La2Ag5Zn5 (Pmmm)
functional: DFT (r2SCAN)
average Bader charge of La: 1.48 e
average Bader charge of Ag: -0.53 e
average Bader charge of Zn: -0.06 e

Ca7PoBr12 (R-3)
functional: r2SCAN+rVV10
EFG V_zz (Po): 0.20 ×10²¹ V/m²
quadrupole asymmetry parameter for polonium: 0.00

LaCoHf2N4 (Cmcm)
functional: DFT (r2SCAN)
atomic volume: 12.6 Å3/atom

Sc3MgS (Pm-3m)
functional: DFT (r2SCAN)
enthalpy of formation: -0.79 eV/atom